Q: What does rev-vdW-DF2 give for a two-dimensional crystal of PtSeTe in P-3m1 (3 layers)?
A: The electronic density of states near the Fermi level (within about 0.2 eV) is 0.326 states/eV per atom.

Task: estimate the DFT-HSE06 result for a (0 0 1)-oriented surface of Au2Cu in I4/mmm (5.7 Å film).
Answer: electronic density of states near the Fermi level (within about 0.2 eV) 0.250 states/eV per atom

Task: estimate the r2SCAN+SOC result for a (1 1 1)-oriented surface of MnIr3 in Pm-3m (4.4 Å film).
Answer: electronic density of states near the Fermi level (within about 0.2 eV) 0.895 states/eV per atom, highest spin magnetic moment among all atomic sites 4.010 μ_B and largest magnitude of the atomic orbital moment μL 0.090 μ_B

Q: What does DFT-HSE06 give for a (0 0 1)-oriented surface of Ti8ZnSb2 in C2/m (12.7 Å film)?
A: The electronic density of states near the Fermi level (within about 0.2 eV) is 0.713 states/eV per atom.